When [Ti(C<sub>2</sub>H<sub>5</sub>NO<sub>2</sub>)(OH)(H<sub>2</sub>O)<sub>4</sub>]²⁺ dissolved in water (octahedral, doublet, ligand bound by 1 carboxyl O, protonated at amine N; ligand, in any protonation state: glycinate) is calculated with ωB97M-V/SMD//B3LYP-D4 with no outer waters, the WBI of the Ti–O bond to the ligand's carboxyl group is 0.41, the WBI(Ti–OH) is 1.02, the minimum Ti–water Wiberg bond order is 0.26 and the highest Wiberg bond index (WBI) between Ti and a coordinated water molecule is 0.37.